Simulation summary

- nitrogen vacancy with an added fluorine atom near the interface of Si₃N₄ deposited on the polar faces of GaN, Si₃N₄/GaN interface 1, gallium-polar (0001) orientation of the GaN, 3.9 Å into the GaN: HISS (remark: one site in one model; not checked against measurements) energy required to remove the F atom to a free neutral atom at fixed defect charge +2 6.48 eV, energy required to remove the F atom to a free neutral atom at fixed defect charge +1 4.18 eV, energy required to remove the F atom to a free neutral atom at fixed defect charge 0 4.66 eV, binding energy of F in the p-type limit (E_F at the GaN VBM, free-atom reference, positive if bound) 5.57 eV, E_bind(F) (isolated-atom reference, exothermic positive, E_F at midgap of GaN) 5.29 eV, E_bind(F) (isolated-atom reference, exothermic positive, E_F = E_CBM of GaN) 4.24 eV
- V_O–F complex near the a-HfO₂/a-Al₂O₃ interface, d_int = 0.9 Å (in a-Al₂O₃, from interface #1): HISS (remark: one site in one model; a lower structure may be missing; not checked against measurements) binding energy E_b referenced to an isolated F atom, positive for a bound state, for the Fermi level at the valence band maximum of amorphous HfO₂ 3.01 eV, E_b(F) at E_F = midgap of a-HfO₂ (vs. free F atom, E_b > 0 means bound) 6.19 eV
- nitrogen dangling bond with three Ga neighbours plus an added F atom, near the interface of a HfO₂ on GaN(0001) stack, HfO₂/GaN interface 2, nitrogen-polar (0001̄) orientation of the GaN, 1.2 Å into the GaN: HSE06 hybrid DFT (remark: one site in one model; the site was built around H, so may be tight; a lower structure may be missing; the passivant doesn't stay bonded at the defect; the defect moves or rebonds away from this site; not checked against measurements) energy required to remove the F atom to a free neutral atom at fixed defect charge -1 2.60 eV
- C-for-O substitution with extra F near the interface of a-SiO₂ capping a-InGaZnO₄ (model 2), d_int = 1.9 Å (in a-InGaZnO₄, from interface #1): HISS (remark: one site in one model; includes a wider rearrangement of the stack; an unsure charge correction; its depth differs with its charge; not checked against measurements) binding energy E_b referenced to an isolated F atom, positive for a bound state, for the Fermi level at the valence band maximum of amorphous InGaZnO₄ 1.45 eV, E_b(F) at E_F = midgap of a-InGaZnO₄ (vs. free F atom, E_b > 0 means bound) 3.23 eV, fluorine binding energy (positive when bound, relative to the free atom) for E_F at the bottom of the conduction band of amorphous InGaZnO₄ 5.01 eV
- near-interface V_As–F defect at Al₂O₃ on the cation-terminated In₀.₅Ga₀.₅As(001) surface, interface 1 (cation-terminated upper (001) face of In₀.₅Ga₀.₅As under Al₂O₃), 4.9 Å into In₀.₅Ga₀.₅As: r2SCAN meta-GGA (remark: one site in one model; includes a wider rearrangement of the stack; not checked against measurements) energy required to remove the F atom to a free neutral atom at fixed defect charge +2 5.71 eV, energy required to remove the F atom to a free neutral atom at fixed defect charge +1 4.59 eV, energy required to remove the F atom to a free neutral atom at fixed defect charge 0 5.21 eV, binding energy of F in the p-type limit (E_F at the In₀.₅Ga₀.₅As VBM, free-atom reference, positive if bound) 4.99 eV, E_bind(F) (isolated-atom reference, exothermic positive, E_F at midgap of In₀.₅Ga₀.₅As) 4.89 eV, E_bind(F) (isolated-atom reference, exothermic positive, E_F = E_CBM of In₀.₅Ga₀.₅As) 4.86 eV